Simulation summary

compound & space group & case & method & result & measured \\
\hline
CoSi$_{2}$ & P6/mmm & - & r2SCAN & calculated density 5.266 g/cm^3; mean distance to the closest neighbouring atom 2.409 Å; unit cell dimension a 4.109 Å; cell length c 2.482 Å; shortest Co–X distance (X any atom) 2.482 Å & CoSi2 (cubic, Fm-3m): density 4.9 g/cm³ (298 K) \\
CaPdAu & Imma & in the unit cell of CaPdCu & r2SCAN & calculated band-gap energy 0.00 eV & - \\
Y2CoPdC & P4/mmm & +1% biaxial strain in the (001) plane & HSE06 & density of states N(E) averaged over approximately E$_{F}$ ± 0.2 eV 0.332 states/eV per atom & - \\
F & Pbca & - & HSE06+D3(BJ) & orientationally averaged effective hole mass (harmonic average) 7.092 m_e & - \\